DFT results

| Compound | Symmetry | Case | Functional | Remark | Result |
|---|---|---|---|---|---|
| a-In–Ga–Zn–O with cation ratio In:Ga:Zn = 1:4:1 | - | O atom (bonded to 3 Ga; 2.99 Å from the defect) at an O vacancy holding two H (charge +2; as one H on metal and a hydroxyl; the missing O was bonded to 3 Ga; nearest metals Ga at 1.8 Å, Ga at 2.4 Å, Ga at 2.8 Å, Ga at 2.9 Å and Ga at 3.1 Å) | r2SCAN | such values missed their lab check; a learned potential made the glass | ¹⁷O quadrupolar coupling constant C_Q 5.62 MHz; η (EFG) 0.36 |
| amorphous InGaZnO4 (cooled at 3 K/ps) | - | In atom (bonded to 6 O; to 5 O without the defect; 2.86 Å from the defect) at interstitial H (charge -1; as a hydroxyl; nearest metals Zn at 2.5 Å, Ga at 2.7 Å, Ga at 2.8 Å, Zn at 2.8 Å and In at 2.9 Å) | r2SCAN | not checked against measurements; a learned potential made the glass; metals trap two of the electrons, and in HSE06 such forms are almost never as stable as charge +1; without the cell's charged background, about 0.2 eV higher per unit of positive charge; with the core hole its sign may differ | initial-state contribution to the In 1s binding energy shift from the average over In atoms in the defect-free film -0.13 eV; initial-state ΔBE(In 1s) vs. the same atom without the defect -0.11 eV |
| the (501)[010] symmetric tilt grain boundary in θ-CuAl2 | - | - | r2SCAN | not checked against measurements | W_sep 2.44 J/m^2 |
| O substituting for Se in free-standing monolayer 1T-SnSe2 | - | - | HSE06 | such sites, shapes and spins missed their lab check | spin magnetic moment per supercell, charge state +2 0.0 μ_B; d(O–Sn) to the nearest neighbour at q = +2 2.16 Å; O Bader charge, charge state +2 -1.26 e; spin magnetic moment per supercell, charge state 0 0.0 μ_B; d(O–Sn) to the nearest neighbour at q = 0 2.17 Å; O Bader charge, charge state 0 -1.27 e |
| Si0.5Ge0.5(100)-(2×1) with the dangling bond of every dimer atom saturated by one H | - | C atom (in C2H5; bonded to 3 H and C) of reacted AlEt3 (split into C4H10Al (on Ge) and C2H5 (on Si)), coverage 0.82 per nm² | HSE06 ΔSCF on r2SCAN+rVV10 geometries | not checked against measurements; one random arrangement of the alloy; other products may be lower | C 1s BE shift from gas-phase Et3Al (reference atom: C bonded to 3 H and C) -0.38 eV |
| HCOOH on mono-H-terminated Ge(100)-(2×1), both dimer atoms carrying one H each | - | coverage 0.78 per nm², intact | HSE06-D3//r2SCAN+rVV10 | not checked against measurements | adsorption energy (negative if bound) -0.34 eV |
| iridium | Fm-3m, no. 225 | O_{i} migration | RPBE + harmonic transition-state theory on rescaled r2SCAN geometries and vibrations | the same calculation in r2SCAN missed its lab check on diffusivities; most of the impurity would be trapped at vacancies, so a measured diffusivity would be lower | log₁₀ D (D in m²/s) at 100 °C -35.9; log₁₀ D (D in m²/s) at 400 °C -22.6; log₁₀ D (D in m²/s) at 800 °C -16.5; apparent activation energy of the diffusion coefficient at 400 °C 2.21 eV; log10 of the diffusion pre-exponential factor D0 (m²/s) at 400 °C -6.1 |
| amorphous oxide of In and Zn in the atomic ratio 1:3 | - | O atom (bonded to 1 In and 3 Zn; 3.21 Å from the defect) at an O vacancy holding two H (charge 0; as two H on metals; the missing O was bonded to 2 In and 2 Zn; nearest metals Zn at 1.9 Å, Zn at 2.3 Å, In at 2.4 Å, In at 2.6 Å and Zn at 2.7 Å) | r2SCAN | not checked against measurements; a learned potential made the glass; includes a lasting rearrangement of the glass; with the core hole its sign may differ | initial-state contribution to the O 1s binding energy shift from the average over O atoms in the defect-free film 0.06 eV; initial-state ΔBE(O 1s) vs. the same atom without the defect -0.05 eV |
| gas-phase reaction MoF6 + cyclo[NHSiH2NHSiH2] → Mo(NHSiH2NHSiH2F)F5 | - | second reactant: a molecular model of a silazane ring of two Si; surface modeled: silicon nitride | ωB97X-D3(BJ) | a structure keeps a stray imaginary mode | entropy of reaction at 298 K and 1 bar -133.7 J/(mol K); ΔZPE_rxn 7.4 kJ mol⁻¹ |
| gas-phase dissociation WO(NMe2)2 → W(NMe2)2 + O | - | - | PBE0-D3(BJ)//ωB97X-D3(BJ) | not checked against measurements; a ground state's spin is unsure | BDE at 0 K 7.83 eV |
| the gas-phase ion-pair formation e⁻ + BCl(OtBu) → B(OtBu)⁺ (as loosely held pieces) + Cl⁻ + e⁻ | - | - | r2SCAN-D4//ωB97X-D3(BJ) | not checked against measurements | thermochemical threshold at 0 K 7.73 eV |
| cubic gallium monophosphide | - | gallium-site tungsten (W_{Ga}), net spin 2 μB at charge +1 and 1 μB at charge 0 | r2SCAN | such energies were too low in their lab check | photon energy of vertical emission on electron capture at charge +1, if radiative 0.94 eV; vertical photoionisation energy for electron release from charge state 0 1.11 eV; vertical transition energy for radiative hole capture, initial charge state 0 0.74 eV; vertical photoionization energy for hole emission from charge state +1 0.90 eV |
| aqueous conversion of [Fe(C2H4O7P2)(H2O)4]²⁻ (octahedral, quintet, ligand bound by 2 phosphoryl O, protonated at alcohol O) to [Fe(C2H5O7P2)(OH)(H2O)2]²⁻ (trigonal bipyramidal, quintet, ligand bound by 2 phosphoryl O, protonated at alcohol O and phosphoryl O) | - | balanced by liquid water; ligand, in any protonation state: 1-hydroxyethane-1,1-diphosphonate | r2SCAN-D4/SMD//B3LYP-D4 with no outer waters | not checked against measurements | standard Gibbs free energy change at 25 °C 5.9 kJ mol⁻¹ |
| aqueous conversion of [La(C6H4O2)(H2O)7]⁺ (capped square antiprismatic, singlet, ligand bound by 2 phenolic O) to [La(C6H4O2)(H2O)5]⁺ (capped octahedral, singlet, ligand bound by 2 phenolic O) | - | balanced by liquid water; ligand, in any protonation state: catecholate | ωB97M-V/SMD//B3LYP-D4 with no outer waters | not checked against measurements | standard Gibbs free energy change at 25 °C 0.5 kJ mol⁻¹ |
| Si(111), with one CH3 on each top Si atom | - | etch step (*Si)3Si(CH3) + HF(g) + HF(g) → (*Si)2SiF(CH3) + *SiH + HF(g) (HF breaking the Si-Si back bond, with a second HF as the proton's relay), 1.15 nm² cell | HSE06-D3(BJ)//r2SCAN+rVV10 with a ωB97M-V cluster correction | not checked against measurements; a better way to the gas may need less | desorption energy of the gas-phase product 0.27 eV |
| a-In–Ga–Zn–O with cation ratio In:Ga:Zn = 2:2:1 | - | O atom (bonded to 2 In and 1 Ga; 3.82 Å from the defect) at interstitial H (charge -1; as a hydroxyl; nearest metals Ga at 2.7 Å, In at 2.7 Å, In at 2.8 Å, In at 2.9 Å and In at 3.1 Å) | r2SCAN | not checked against measurements; a learned potential made the glass; metals trap two of the electrons, and in HSE06 such forms are almost never as stable as charge +1; without the cell's charged background, about 0.2 eV higher per unit of positive charge; with the core hole its sign may differ | initial-state contribution to the O 1s binding energy shift from the average over O atoms in the defect-free film -0.43 eV; initial-state ΔBE(O 1s) vs. the same atom without the defect 0.36 eV |
| amorphous SiO2 with 4.1 OH per 100 Å² of surface | - | reaction O-H* + MoCl5 → O-MoCl4* + HCl at a full inhibitor layer of butylphosphonic acid (bound by BuPO3H2 + OH* → PC4H10O3* + H2O; 3.4 per nm²), 1.45 nm² cell, gas at 10 Pa | transition-state theory on rev-vdW-DF2//r2SCAN+rVV10 | not checked against measurements; a higher saddle may lie on the way; from a constrained structure, not a true saddle; one patch of a glass that a learned potential made; the slab has a lower form; with estimated vibrations | log10 of the site-normalised net rate (s⁻¹) at 250 °C, parallel reactions not considered -24.3; log10 of the site-normalised net rate (s⁻¹) at 400 °C, parallel reactions not considered -19.0; log10 of the site-normalised net rate (s⁻¹) at 550 °C, parallel reactions not considered -15.6 |
| short-circuited capacitor of tetragonal P4mm BaTiO3(001) with Ir-terminated IrAl(001) electrodes | - | 17 cation planes thick, ending in BaO, CsCl-type IrAl strained to fit the film, abrupt single-domain model, planes counted from the interface that the polarization points away from | r2SCAN+rVV10 | not checked against measurements; the electrode is strained by up to 6.2% | average atoms-in-molecules (AIM) charge per cation in cation layer 13 1.57 e; average atoms-in-molecules (AIM) charge per cation in cation layer 14 2.28 e; average atoms-in-molecules (AIM) charge per cation in cation layer 15 1.57 e; average atoms-in-molecules (AIM) charge per cation in cation layer 16 2.26 e; average atoms-in-molecules (AIM) charge per cation in cation layer 17 1.53 e |
| gaseous HfCl3(OAc) | - | name: (acetato)trichlorohafnium | r2SCAN-D4//ωB97X-D3(BJ) | not checked against measurements | IE_v 10.58 eV; adiabatic ionization energy 10.12 eV; EA_vert 0.53 eV; adiabatic electron affinity (EA_a) 0.83 eV; anion vertical detachment energy 2.37 eV |
| gas-phase reaction SiBr2I2 → SiBrI2 + Br | - | - | r2SCAN+rVV10//PBE0-D3(BJ) | not checked against measurements | reaction enthalpy at 298 K 341.8 kJ mol⁻¹ |
| B2 NiAl | Pm-3m | Pd on Al's site | r2SCAN | not checked against measurements | V_rel 2.2 Å³; rate of change of formation energy with (001) in-plane biaxial tensile strain -18 meV/%; slope of defect formation energy vs. axial tensile strain, uniaxial stress in the [100] direction -5 meV/% |
| TNSe | Cmcm, no. 63 | r2SCAN structure, axes a < b < c | HSE06 | without dispersion, so weakly bound layers or chains may lie too far apart; its Fermi surface is small, so slight doping could change this greatly | specific Sharvin conductance, (001) plane 0.0176 ×10¹⁵ S/m²; specific Sharvin conductance, (100) plane 0.0734 ×10¹⁵ S/m²; specific Sharvin conductance, (010) plane 0.0113 ×10¹⁵ S/m²; specific Sharvin conductance, (110) plane 0.0711 ×10¹⁵ S/m²; specific Sharvin conductance, (101) plane 0.0717 ×10¹⁵ S/m²; specific Sharvin conductance, (011) plane 0.0155 ×10¹⁵ S/m² |
| AlCl3-adsorbed hydroxylated m-ZrO2 (001) surface, 7.5 bridging OH groups/nm² | - | coverage 0.93 per nm², intact | HSE06-D3//r2SCAN+rVV10 | not checked against measurements; counts from the monomer, though the vapour can be largely dimers | adsorption energy (negative if bound) -3.01 eV |
| a-In–Ga–Zn–O with cation ratio In:Ga:Zn = 3:1:2 | - | In atom (with a share of the trapped electrons; neighbours O at 2.06, 2.15 and 2.16 Å; nearest metal In at 2.87 Å; 1.28 Å from the defect) at an O vacancy holding one H (charge -1; as H on metal; the missing O was bonded to 2 In and 2 Zn; nearest metals In at 1.3 Å, In at 1.7 Å, In at 2.8 Å, Zn at 3.8 Å and Ga at 3.8 Å) | r2SCAN | a learned potential made the glass; metals trap two of the electrons, and in HSE06 such forms are almost never as stable as charge +1 | increase in s-electron count within the atomic sphere relative to the same atom without the defect 0.15 |